First-principles data

formula; system; method; remark; As 3d binding-energy shift from the defect-free crystal in the initial-state approximation (average of 3 atoms 2.9 Å from the defect center) [eV]; As 3d binding-energy shift from the defect-free crystal in the initial-state approximation (average of 5 atoms 3.5 Å from the defect center) [eV]; As 3d binding-energy shift from the defect-free crystal in the initial-state approximation (average of 3 atoms 4.1 Å from the defect center) [eV]
cubic boron arsenide; silicon-silicon pair (Si_{As}–Si_{B}), net charge 0 e; r²SCAN; "such values missed their lab check; one k-point can split like atoms by about 0.3 eV"; 0.15; -0.06; -0.13